We ran r2SCAN on HSE06 geometries on the point defect Fe(La) in hexagonal lanthanum(III) oxide (charge 0, spin 5/2, about C3v symmetry, nucleus: Fe with 4 O at 1.90 to 1.93 Å, part of the defect and with the most spin) and found that its net unpaired spin inside the atomic Voronoi polyhedron is 4.064 electrons.
When an In atom (neighbours O at 2.05, 2.07, 2.10, 2.16 and 2.18 Å; nearest metal Ga at 2.99 Å; 4.82 Å from the defect) at an O vacancy (charge +1; the missing O was bonded to 3 Ga; nearest metals Ga at 1.9 Å, Ga at 2.0 Å, Ga at 2.4 Å, Ga at 2.9 Å and In at 3.7 Å) in amorphous In-Ga-O with In:Ga = 1:5 is calculated with HSE06 on r2SCAN geometries (remark: not checked against measurements; a learned potential made the glass; this method's Ga and In couplings were 30 to 70% too small in two measured radicals; the isotropic part lacks core polarization; this form is never the stable one in HSE06), the isotropic part of the ¹¹⁵In hyperfine tensor is 47.9 MHz, the principal hyperfine parameter Aii of ¹¹⁵In (smallest in magnitude) is 45.3 MHz, the intermediate-magnitude principal value of the ¹¹⁵In hyperfine tensor is 45.7 MHz and the principal hyperfine parameter Aii of ¹¹⁵In (largest in magnitude) is 52.7 MHz.
We ran LAK on r2SCAN geometries on a Zn atom (bonded to 4 O; 3.67 Å from the defect) at an O vacancy with one H 3.8 Å away (charge -1; as H on metal; the missing O was bonded to 2 Ga and 1 Zn; the metals nearest to the vacant site are Zn at 1.7 Å, Ga at 1.8 Å, Zn at 2.1 Å, Zn at 2.4 Å and Zn at 2.8 Å) in amorphous Ga-Zn-O with Ga:Zn = 1:2 (remark: such values missed their lab check; a learned potential made the glass; metals trap two of the electrons, and in HSE06 such forms are almost never as stable as charge +1) and found that its ⁶⁷Zn NQCC (C_Q) is -21.4 MHz.
We ran r2SCAN on an O atom (bonded to 1 In and 3 Zn; 3.92 Å from the defect) at an O vacancy holding one H (charge -1; as H on metal; the missing O was bonded to 1 In and 3 Zn; nearest metals Zn at 1.3 Å, In at 2.0 Å, Zn at 2.1 Å, Zn at 2.3 Å and Zn at 3.1 Å) in amorphous In-Zn oxide (In:Zn = 1:3) (remark: not checked against measurements; a learned potential made the glass; it may ionize in a larger cell; metals trap two of the electrons, and in HSE06 such forms are almost never as stable as charge +1; without the cell's charged background, about 0.2 eV higher per unit of positive charge; with the core hole its sign may differ) and found that its initial-state O 1s binding energy relative to the average for oxygen in the defect-free film is -0.11 eV and its O 1s BE shift (initial state only, same atom, defective minus pristine) is 0.04 eV.
We ran ωB97M-V/SMD//B3LYP-D4 on the second transition state in the aqueous cleavage of the Si-O bond of Si(CH3)(OH)2-OSi(OH)3 (a cluster model of a low-k organosilicate) by two HF (3 further explicit waters, etchant at 1 mol/L, its parts already together, associative path; at this point: Si-O breaks and 2 H transfers) and found that its WBI(Si–O_leaving) is 0.39, its IAO atomic charge at the Si centre is 1.83 e and its net atomic charge of the leaving O from IAO population analysis is -0.94 e.
When the reaction Sc(Me-amd)Cp2* → ScCp2* + Me-amd* on Al/Sc-terminated Al3Sc(111) precovered with 2.0 Me-amd per nm² (2.03 nm² cell, Me-amd: N,N'-dimethylacetamidinate) is calculated with r2SCAN+rVV10//rev-vdW-DF2 (remark: the same calculation in rev-vdW-DF2 missed its lab check on clean surfaces' barriers; it binds differently on the clean surface; the clean surface's value is doubtful), the ETS(covered) − ETS(clean), both relative to the gas phase is 2.78 eV.
When the gas-phase oxidative addition Ir(MeCp) + CH3CH2I → Ir(C2H5)(MeCp)I is calculated with ωB97X-D3(BJ), the Hirshfeld charge on Ir in the product is 0.14 e.
When the recoil ejection of WF from the surface of initially adsorbate-free W(110) slab with F added at an areal density of 4.7 nm⁻² (whole-group outward normal kick of WF (shared ligands counted), surface bonds 10 W-W + 1 W-F + 1 F-W, W depth 1.52 Å below the highest atom, 0.85 nm² cell at 0 K) is calculated with r2SCAN, the mean Bader charge on the bonded F neighbors before the kick is -0.71 e and the mean Bader charge on the bonded W neighbors before the kick is 0.13 e.
When phosphorus trapped by the aluminum vacancy in AlMo3 (Pm-3n) (P coordinated by 12 Mo, vacancy formation energy included, P from PH3 releasing H2, removed Al referenced to elemental Al) is calculated with RPBE on rescaled r2SCAN geometries (remark: not checked against measurements), the heat of solution without zero-point correction is 0.36 eV and the impurity solution energy after r2SCAN zero-point correction is 0.17 eV.
We ran r2SCAN ΔSCF on r2SCAN+rVV10 geometries on an Al atom (bonded to 3 Cl, and to O of the surface) of intact adsorbed AlCl3 on clean m-ZrO2(-111) (coverage = 0.75/nm2) (remark: its lab check passed, but had no case like this; its calibration, in a metal, may not carry over; at best metastable, as a reacted form is lower) and found that its BE(Al 2p3/2) relative to E_vac of the surface prior to adsorption (single-line experimental calibration) is 79.73 eV.
When a C atom (in C4H10AlO; bonded to 3 H and Al) of the adsorbed product of the step AlMe2(OiPr) → AlMe(OiPr)* + Me* on clean (111) surface of platinum (coverage = 0.94/nm2) is calculated with r2SCAN ΔSCF on r2SCAN+rVV10 geometries (remark: not checked against measurements; the program warned about the relaxation's electronic state; the product may have lower forms), the C 1s core-level shift vs. C bonded to 3 H and Al in gaseous AlMe2(OiPr) (adsorbate-free surface work function added) is -0.91 eV, the initial-state part of the C 1s shift (relative to C bonded to 3 H and Al in gaseous AlMe2(OiPr), after adding the adsorbate-free surface's work function) is 1.10 eV and the final-state (screening) part of the C 1s shift (relative to C bonded to 3 H and Al in gaseous AlMe2(OiPr), after adding the adsorbate-free surface's work function) is -2.01 eV.
We ran r2SCAN + T-matrix and Boltzmann transport on Ba on C's site in 4H-SiC (P63mc) (4H polytype, hexagonal (h) C site, charge +2, 2 unpaired electrons, no free-carrier scattering, averaged over directions) (remark: this method missed its lab check on dopants that give free carriers; the defect's scattering is probably a little low; leaves out scattering by the defect's spin or reorientation) and found that its threshold defect concentration (10% decrease in lattice thermal conductivity κ_lat, 300 K) is 2.2e+18 cm^-3 and its threshold defect concentration (50% decrease in lattice thermal conductivity κ_lat, 300 K) is 3.4e+19 cm^-3.